Computed values

[PBEsol on HSE06 geometries] Si, Co_Si, charge -2, spin 3/2, about Td symmetry, nucleus: Si with 4 Si at 2.36 Å, 5.44 Å from the atom with the most spin, mean of 6 alike (remark: sensitive to the k-mesh): Voronoi atomic spin population ρ = 0.004 electrons